Calculated properties

| compound | case | functional | remark | result |
|---|---|---|---|---|
| CHC* → C2* + H* on the N-terminated ε-TaN(10-11) surface | - | harmonic transition-state theory on optB88-vdW//rev-vdW-DF2 | the same calculation in rev-vdW-DF2 missed its lab check on barriers | 200 °C forward rate constant, log10(k/s⁻¹) 4.6; 300 °C forward rate constant, log10(k/s⁻¹) 6.1; 400 °C forward rate constant, log10(k/s⁻¹) 7.2; log10(k_rev/s⁻¹) at 300 °C, per site at unit coverages 1.6 |
| RuO4 adsorbed on Cl-terminated Si(100)-(2×1) with one Cl per dimer atom | molecular adsorption, coverage 0.85 nm⁻² | HSE06-D3//r2SCAN+rVV10 | not checked against measurements; at best metastable, as a reacted form is lower in r2SCAN+rVV10; a bond of the surface opens | electronic adsorption energy ΔE_ads, exothermic negative -2.45 eV |